According to r²SCAN, Pd$_2$Zn$_6$Al (C2/m) has a Pd 4d orbital occupancy per atom of 9.5, a palladium 4d band centre (filled states only, Fermi level at zero) of -3.57 eV, a Zn 3d orbital occupancy per atom of 10, a zinc 3d band centre (filled states only, Fermi level at zero) of -7.79 eV, an Al 3p orbital occupancy per atom of 2.7 and an aluminum 3p band centre (filled states only, Fermi level at zero) of -4.04 eV. According to r²SCAN, Zr$_4$C$_2$BiSb (P$\bar{6}$m2) has a Zr 4d orbital occupancy per atom of 3.0, a C 2p orbital occupancy per atom of 3.3, a carbon 2p band centre (filled states only, Fermi level at zero) of -3.37 eV, a Bi 6s orbital occupancy per atom of 1.7, a bismuth 6s band centre (filled states only, Fermi level at zero) of -11.61 eV and a Bi 6p orbital occupancy per atom of 3.5. At the r²SCAN level, V2Ni3Rh4 (C2/m) shows a V 3d orbital occupancy per atom of 3.8, a vanadium 3d band centre (filled states only, Fermi level at zero) of -2.39 eV, a Ni 3d orbital occupancy per atom of 8.8, a nickel 3d band centre (filled states only, Fermi level at zero) of -2.04 eV, a Rh 4d orbital occupancy per atom of 8.3 and a rhodium 4d band centre (filled states only, Fermi level at zero) of -3.23 eV. At the r2SCAN+rVV10 level, CaRe$_3$(OH)$_3$S$_4$·3H$_2$O (P$\bar{3}$) shows a Re 5d orbital occupancy per atom of 5.4, a centre of gravity of the occupied Re 5d states with respect to the top of the valence band of -2.91 eV, an O 2p orbital occupancy per atom of 5.1, a centre of gravity of the occupied O 2p states with respect to the top of the valence band of -4.81 eV, a H 1s orbital occupancy per atom of 0.3 and a centre of gravity of the occupied H 1s states with respect to the top of the valence band of -7.87 eV. At the r²SCAN level, Y$_2$TeO$_6$ (P2$_1$2$_1$2$_1$) shows an O 2p orbital occupancy per atom of 5.0 and a centre of gravity of the occupied O 2p states with respect to the top of the valence band of -1.86 eV. At the r²SCAN level, Mg$_5$Ag$_4$In (P4/mmm) shows an Ag 4d orbital occupancy per atom of 9.9, a silver 4d band centre (filled states only, Fermi level at zero) of -5.45 eV, an In 5s orbital occupancy per atom of 1.5, an indium 5s band centre (filled states only, Fermi level at zero) of -5.44 eV, an In 5p orbital occupancy per atom of 2.9 and an indium 5p band centre (filled states only, Fermi level at zero) of -2.95 eV. According to r²SCAN, Fr$_2$SeF$_6$ (P$\bar{3}$m1) has a Se 4p orbital occupancy per atom of 1.7, a centre of gravity of the occupied Se 4p states with respect to the top of the valence band of -6.22 eV, a F 2p orbital occupancy per atom of 5.5 and a centre of gravity of the occupied F 2p states with respect to the top of the valence band of -3.12 eV. At the r²SCAN level, Mg6CrS8 (Fm-3m) shows a Cr 3d orbital occupancy per atom of 4.7, a chromium 3d band centre (filled states only, Fermi level at zero) of -1.47 eV, a S 3p orbital occupancy per atom of 5.2 and a sulfur 3p band centre (filled states only, Fermi level at zero) of -2.07 eV. At the r²SCAN level, ZrCo$_2$Ga$_5$ (I4/mmm) shows a Ga 4p orbital occupancy per atom of 2.1 and a gallium 4p band centre (filled states only, Fermi level at zero) of -4.09 eV. At the r2SCAN+rVV10 level, TlSi$_3$As$_3$ (Pbam) shows an As 4p orbital occupancy per atom of 3.5 and a centre of gravity of the occupied As 4p states with respect to the top of the valence band of -3.60 eV. At the r2SCAN+rVV10 level, C$_8$H$_{10}$N$_6$O$_2$ (P2$_1$/c) shows a N 2p orbital occupancy per atom of 2.9 and a centre of gravity of the occupied N 2p states with respect to the top of the valence band of -5.78 eV. According to r2SCAN+rVV10, MgIn$_3$Bi$_2$ (I4$_1$/amd) has an In 5s orbital occupancy per atom of 1.5, an indium 5s band centre (filled states only, Fermi level at zero) of -4.80 eV, an In 5p orbital occupancy per atom of 1.8, a Bi 6s orbital occupancy per atom of 1.8, a bismuth 6s band centre (filled states only, Fermi level at zero) of -10.88 eV and a Bi 6p orbital occupancy per atom of 3.4.